## (2×1) reconstruction of clean Si(001), band of the torsion of BH2 bonded to Si (one mode per cell) at the reacting site after the step BH3(g) → BH2* + H* (at the two atoms of one dimer (bare Si and bare Si)), in-plane cell area of 2.4 nm²
r2SCAN+rVV10 results
remark: not checked against measurements; the product may have lower forms
I_IR per cell (E ⊥ surface): 0.0 km/mol

## amorphous SiO2 slab bearing 4.1 OH per square nanometer of surface, band of the bend of OH bonded to Si (mixed with the motion of the slab's own bonds; the lower in wavenumber of 2 such; one mode per cell) at the reacting site before the step O-H* + SiMe3Cl → O-SiMe2Cl* + CH4, in-plane cell area of 1.5 nm²
rev-vdW-DF2 results
remark: not checked against measurements; one small patch, and a learned potential made the glass; less sure, as it couples to atoms that were held
I_IR per cell (E ⊥ surface): 20 km/mol

## bare (0001)-oriented Ru, band of the antisymmetric N-C stretch of CH3 bonded to N (mixed with the rock of CH3 bonded to N; the lower in wavenumber of 2 such; one mode per cell) at the reacting site after the step Hf(NMe2)4 → Hf(NMe2)3* + NMe2*, in-plane cell area of 1.0 nm²
rev-vdW-DF2 results
remark: not checked against measurements; the product may have lower forms
I_IR per cell (E ⊥ surface): 0.1 km/mol

## β-Si3N4(0001) with 6.0 NH2 and 6.0 NH per nm², band of the scissor of NH2 bonded to Hf and Si (one mode per cell) at the reacting site before the step N-Hf(NH2)(NEtMe)2* + NH3 → N-Hf(NH2)2(NEtMe)* + HNEtMe (earlier: Hf(NEtMe)4 binds at N-H and loses NEtMe as HNEtMe, then NH3 replaces the grafted group's NEtMe with NH2, releasing HNEtMe), 1.5 nm² cell
rev-vdW-DF2 results
remark: not checked against measurements
I_IR per cell (E ⊥ surface): 3.1 km/mol

## Al2O3(0001) (α phase, bare surface), band of the umbrella of CH3 bonded to Si (3 modes per cell) at the reacting site after the step SiMe3Cl → SiMe3* + Cl*, in-plane cell area of 1.4 nm²
DFT (PBEsol) results
remark: not checked against measurements; other bonds also changed, which the equation doesn't show; the product may have lower forms
I_IR per cell (E ⊥ surface): 24 km/mol